Crystal	Space group	System	Method	Remark	Result
HAlS2	Pmn2_1	-	DFT-LDA	doubtful: it includes the strain energy of another functional's geometry	formation energy -0.88 eV per atom
ordered Cd0.2Mg0.4Zn0.4Se0.2Te0.8	Cm	-	optPBE-vdW	-	electron effective mass 0.13 electron masses
Cs2KInF4	Cm	-	DFT (PBEsol)	-	elastic Debye temperature 142.1 K
Y2CoNi3Si4	P-4m2	+1.5% biaxial strain in the (100) plane, other dimensions held	PBEsol+DMFT	-	largest lasting moment of a d shell in the paramagnet 0.360 μB; largest instantaneous moment of a d shell 1.437 μB; mass enhancement of the quasiparticles 1.309
RhSn2	I4/mcm	-	HSE12s	-	density of states within about 0.2 eV of the Fermi level 0.248 states/eV per atom
CuWS4	P2/c	at 6 GPa	r2SCAN meta-GGA	-	density of states within about 0.4 eV of the Fermi level 0.466 states/eV per atom
ordered Cs0.5Na0.5IO3	Pm	-	HSE06 hybrid DFT	-	volume 20.1 Å³ per atom
Lu6P3As2Bi	C2/m	-	PET-OMat-S (machine-learned potential)	-	shear modulus (Hill average) 50.57 GPa; Young's modulus (Hill average) 125.3 GPa; Poisson's ratio (Hill average) 0.239; longitudinal speed of sound in a polycrystal 4.061 km/s; transverse speed of sound in a polycrystal 2.380 km/s; elastic Debye temperature 275.1 K
Pt2FeNi2Si2	C2/m	spins parallel	r2SCAN meta-GGA	-	magnetic moment 0.40 μB per atom
BaSrMgH6	P3m1	-	N12	-	formation energy -0.28 eV per atom
CaLa2O4	Fd-3m	-	MACE-MPA-0 (machine-learned potential)	-	volume 18.9 Å³ per atom
Nb3Au2	I4/mmm	-	MS-B86bl	-	formation energy -0.23 eV per atom